DFT results

ordered MoS0.25Se0.25Te1.5 [Pm, monoclinic]
functional: DFT (r2SCAN)
calculated band gap: 0.00 eV

Li2CdZnP2 [R3m], (11-20) surface, 4.2 Å film
functional: PBE0@PBE
calculated band gap: 2.81 eV

Sn3SiGe4 [P-43m]
functional: PET-OMat-S (machine-learned potential)
Voigt–Reuss–Hill shear modulus: 30.33 GPa
Hill-averaged Young's modulus: 75.77 GPa
mixing energy relative to SiGe and SnGe in the F-43m structure: 31.17 meV atom⁻¹

Mg4ZnO5 [Immm], (010) surface, 8.4 Å film
functional: HSE06@PBE
calculated smallest valence-to-conduction band gap at the same k-point: 4.487 eV

Pd6Ge2Si [P-62m, hexagonal], (10-10) face, 17.4 Å thick
functional: DFT-PBE
E_surf: 1.23 J m-2

TiSn2SSe5 [P3m1], Sb substituting for Se (site 5 of 5), 1 in 20
functional: WC
calculated energy of the lowest unoccupied state relative to the highest occupied state: 0.000 eV

Sc4PdPt3Sb4 [P-43m]
functional: MACE-MPA-0 (machine-learned potential)
transverse acoustic velocity vT in polycrystalline form: 2.315 km s⁻¹
elastic Debye temperature θD: 276.9 K

NiAl2 [P-3m1]
functional: DFT (LDA)
electronic density of states near the Fermi level (within about 0.4 eV): 0.449 states/eV per atom